First-principles data

crystal & space group & method & energy of formation [eV/atom] & measured \\
\hline
GaS & P6₃/mmc, hexagonal & rev-vdW-DF2 & -0.5 & GaS (hexagonal, P63/mmc): formation enthalpy -209.2 kJ/mol (298 K) \\